Simulation summary

| Formula | Space group | System | Theory | Remark | Result |
|---|---|---|---|---|---|
| cubic diamond (C) | - | O-vacancy pair (O_C–Vac_C), charge 0, spin 1, about C3v symmetry, nucleus: C with 4 C at 1.53 to 1.55 Å, 2.44 Å from the atom with the most spin, mean of 3 alike | PBEsol on HSE06 geometries | - | isotropic ¹³C hyperfine coupling a 13.1 MHz; axial ¹³C hyperfine coupling b (A∥ = a + 2b) 1.81 MHz; net spin on the atom (in its Voronoi cell) 0.028 electrons |
| cubic SiC | F-43m | Hf substituting for Si at the (110) antiphase boundary, after a lateral shift from the ideal structure, charge state 0 | r²SCAN | - | distance from Hf to its nearest atom (on the site nearest the fault plane) 2.084 Å; distance from Hf to its nearest atom (far from the fault) 2.087 Å; relaxation volume (far from the fault) 10.0 Å³ |
| short-circuited TiN(001)/PbTiO3(001)/TiN(001) heterostructure with PbTiO3 in the tetragonal P4mm phase | - | 16 cation planes thick, ending in TiO2 below and PbO above, rock-salt TiN strained to fit the film, abrupt single-domain model, polarized toward the top interface, at the interface that the polarization points away from | r2SCAN+rVV10 | not checked against measurements; the electrode is strained by up to 8.1% | areal density of contacts from the film's Ti to the electrode's Ti 26.6 per nm²; shortest length of contacts from the film's Ti to the electrode's Ti 3.06 Å; mean length of contacts from the film's Ti to the electrode's Ti 3.06 Å |
| amorphous TiO2 with 4.1 OH per 100 Å² of surface | - | reaction butanal → C4H7O* + H* (as an enolate), 1.46 nm² supercell, gas pressure 10 Pa | transition-state theory on optB88-vdW//r2SCAN+rVV10 | r2SCAN+rVV10 missed its lab check on sticking probabilities; one patch of a glass that a learned potential made; with estimated vibrations | log10 of the rate constant of the reaction from the adsorbed state in s⁻¹ (250 °C) 1.4 |
| gas-phase reaction GeH3(OtBu) → GeH2 + tBuOH | - | - | PBE0-D3(BJ) | not checked against measurements | reaction enthalpy at 298 K 168.3 kJ/mol; reaction entropy at 298 K and 1 bar 157 J/(mol K) |
| Hf(HN(CH3)2)N adsorbed on Hf/N-terminated HfN(100) | - | - | rev-vdW-DF2 | the program warned about an electronic state | net Bader charge on the adsorbate -0.33 e; work function change on adsorption (one adsorbate per 1.03 nm²) -0.68 eV; highest harmonic wavenumber of the adsorbate 3345 cm-1 |
| the aqueous conversion of [ScF(H2O)5]²⁺ (octahedral, singlet) to [ScF(H2O)6]²⁺ (pentagonal bipyramidal, singlet) | - | balanced by liquid water | PBE0-D3(BJ)/SMD//B3LYP-D4 with no outer waters | not checked against measurements | standard Gibbs energy change at 25 °C 15.8 kJ/mol |
| cubic RuTi | Pm-3m | Al-for-Ru substitution (Al_Ru) | r²SCAN | - | Bader charge of Al 0.12 e; magnetic moment of Al 0.0 μB; relaxation volume 2.4 Å³; shortest Al-Ti distance 2.70 Å; shortest Al-Ru distance 3.03 Å |
| hydroxylated monoclinic HfO2(-111) with 2.3 terminal and 2.3 bridging OH/nm² | - | reaction O-Hf(C5H5)(NMe2)2* + H2O → O-Hf(C5H5)(NMe2)(OH)* + HNMe2 (co-reactant's ligand exchange; following O-H* + HfCp(NMe2)3 → O-Hf(C5H5)(NMe2)2* + HNMe2; the grafted Hf is bonded to two O of the surface), in-plane supercell area 1.31 nm² | r2SCAN+rVV10 | - | Bader charge of the reacting N atom at the transition state -1.25 e; Bader charge of the reacting O atom at the transition state -1.27 e; Bader charge of the reacting H atom at the transition state 0.57 e |
| InGaZnO4 (amorphous) | - | In atom (bonded to 5 O; to 6 O without the defect; 3.27 Å from the defect) at an O vacancy holding one H (charge -1; as H on metal; the missing O was bonded to 2 In and 1 Zn; nearest metals In at 1.9 Å, Zn at 2.2 Å, In at 2.2 Å, Ga at 3.3 Å and Ga at 3.6 Å) | HSE06 on r2SCAN geometries | such values missed their lab check, which had only other elements; a learned potential made the glass; it may ionize in a larger cell; metals trap two of the electrons, and in HSE06 such forms are almost never as stable as charge +1; includes a lasting rearrangement of the glass | quadrupole coupling C_Q of ¹¹⁵In -187 MHz |
| one HF molecule on free-standing monolayer 1H-WS2 with two S vacancies, one in each face and as close as they can be | - | - | rev-vdW-DF2 on r2SCAN+rVV10 geometries | r2SCAN+rVV10 missed its lab check on the few such cases measured; one such state, which may not be the lowest | energy relative to the free gas (dissociated and chemisorbed) -0.63 eV |
| C11b-WSi2(110)/O (7.1 nm⁻²)/C11b-WSi2(110) stack | - | layers listed bottom to top, close-packed directions aligned | PBEsol + Landauer transport | the same calculation in r2SCAN missed its lab check on sharp joins of pure metals; an idealized interface; sensitive to the cell, as the crystal has few channels; a lower structure may exist | specific resistance 11.5 fΩ m²; mean electron reflection probability 61.2 %; Landauer conductance per area 0.05334 ×10¹⁵ S/m² |
| wet chemical oxidation of the Ge-Si bond in SiGe (cluster model Ge(SiH3)(OH)2-SiH3) by aqueous H2O2 | - | 3 further explicit waters, etchant at 1 mol/L, a second alternative to the lowest path found, multistep oxidation | DLPNO-CCSD(T)/CBS//B3LYP-D4 plus ωB97M-V/SMD solvation | this method missed its lab check; ωB97M-V's barriers for Ge and SiGe are far above those from measured etch rates | Gibbs energy barrier at 25 °C (largest rise from the reactants or any minimum reached first) 98.0 kJ/mol |
| α-GaN | - | As-vacancy pair (As_N–Vac_N), energetically preferred configuration in each charge state | DD-r2SCAN | not checked against measurements | lowest principal value of the elastic dipole (positive if it expands the crystal) (charge -1, Fermi level at the valence band top) 8.6 eV; middle principal value of the elastic dipole (positive if it expands the crystal) (charge -1, Fermi level at the valence band top) 16.0 eV; highest principal value of the elastic dipole (positive if it expands the crystal) (charge -1, Fermi level at the valence band top) 34.5 eV |
| clean Si0.75Ge0.25(001)-(2×1) at the in-plane lattice constant of Si (−1.0% strain) | - | reaction Ge (adatom) + Si (top layer) → Ge (top layer) + Si (adatom) (an adatom's exchange into the top layer), in-plane supercell area 2.36 nm² | r2SCAN+rVV10 | one random arrangement of the alloy | zero-point correction to the activation barrier -0.02 eV; zero-point correction to the reaction energy 0.00 eV |
| clean copper (111) surface | - | methoxo(methyl)bis(methylcyclopentadienyl)hafnium adsorbed on a full inhibitor layer of acetic acid (bound by AcOH → C2H3O2* + ½ H2; 6.7 per nm²), less one molecule per cell,, in-plane cell area 1.48 nm² | r2SCAN+rVV10 | not checked against measurements; the inhibitors move aside, over an unknown barrier | molecular adsorption energy (negative if bound) -0.77 eV |
| single gas-phase pair of neutral Be and Cr atoms | - | lowest-energy electronic solution found, vs. two non-interacting atoms | scalar-relativistic PBE0 | not checked against measurements | interaction energy (2.2 Å apart) -0.636 eV |
| gas-phase reaction CrO2(NEtMe)2 → CrO2(NEtMe) + NEtMe | - | - | r2SCAN-D4//PBE0-D3(BJ) | not checked against measurements | bond dissociation enthalpy at 298 K 246.9 kJ/mol |
| amorphous SiO2 with 4.1 OH per 100 Å² of surface | - | reaction O-H* + MoOF4 → O-MoOF3* + HF, 1.45 nm² supercell, gas pressure 10 Pa | transition-state theory on HSE06-D3(BJ)//r2SCAN+rVV10 | r2SCAN+rVV10 missed its lab check on sticking probabilities; one patch of a glass that a learned potential made; the slab has a lower form | Arrhenius activation energy of the reaction from the adsorbed state (250 °C) 0.36 eV; log10 of the rate constant of the reaction from the adsorbed state in s⁻¹ (250 °C) 9.0; log10 of the reverse rate constant in s⁻¹ (250 °C) 11.1; log10 of the reaction probability per collision (250 °C) -0.2 |
| amorphous Si28B6P4O75 (BPSG, 3 B : 2 P : 14 Si) | - | reaction B-O + NH3 → B-NH2 + H-O of one molecule with one B-O bond, pre-reactive complex at a 1.36 Å bond chosen as representative, in a 127° B–O–Si bridge, with 3 O on the attacked B and 1 B + 1 Si on the leaving O | r2SCAN+rVV10 | the glass is a bond-switching model | Bader charge of the attacked B 2.43 e; Bader charge of the leaving O -1.63 e; Bader charge of the molecule's N -1.34 e; Bader charge of the transferred H 0.49 e |
| gas-phase dissociative ionization e⁻ + TaMe3 → TaMe2 + CH3⁺ + 2 e⁻ | - | - | r2SCAN-D4//ωB97X-D3(BJ) | not checked against measurements; a ground state's spin is unsure | thermochemical threshold energy at 0 K 13.14 eV |
| interstitial H in amorphous Ga-Zn oxide (Ga:Zn = 1:1) | - | 162-atom sample no. 4, Fermi level at the conduction band minimum, against ½H2 | DD-PBE0 | a learned potential made the glass; not checked against measurements; includes a lasting rearrangement of the glass | formation energy at the most stable site (charge -1, as a hydroxyl beside two trapped electrons) -0.32 eV |
| 6.0 HCl/nm² adsorbed on hydroxylated monoclinic ZrO2(-111) with an initial bridging-OH coverage of 4.5 nm⁻² | - | 1.33 nm² slab cell | r2SCAN+rVV10 | a rebuilt layer, which a real surface needn't reach; from a provisional projection | mean Cl-Zr ICOHP (added Cl bonded to 1 Zr) -3.77 eV; mean Cl-Zr bond order ICOBI (added Cl bonded to 1 Zr) 0.64 |
| amorphous Si3N4 with 4.3×10¹⁴ cm⁻² NH2 and 4.3×10¹⁴ cm⁻² NH | - | reaction N-H* + Ru(tmm)(CO)3 → N-Ru(CO)3(tmm·H)* (Ru(tmm)(CO)3 = tricarbonyl(trimethylenemethane)ruthenium) at a full inhibitor layer of acetylacetone (enol) (bound by Hacac + NH2* → C5H7O2* + NH3; 3.4 per nm²), 1.16 nm² supercell, gas pressure 10 Pa | transition-state theory on optB88-vdW//r2SCAN+rVV10 | not checked against measurements; from a constrained structure, not a true saddle; its edge-sharing tetrahedra may be unusually reactive; one patch of a glass that a learned potential made; the final products' energy is unknown; the slab has a lower form; with estimated vibrations | log10 of the net rate per site in s⁻¹, ignoring competing reactions (150 °C) -41.1; log10 of the net rate per site in s⁻¹, ignoring competing reactions (250 °C) -33.4; log10 of the net rate per site in s⁻¹, ignoring competing reactions (350 °C) -28.1 |